Computed values

r2SCAN+SOC run on TaTi2Mo9 (Immm) finished: formation enthalpy = -0.12 eV atom⁻¹
HSE06 run on KSeO4 (P-1) finished: average volume per atom = 18.3 Å3/atom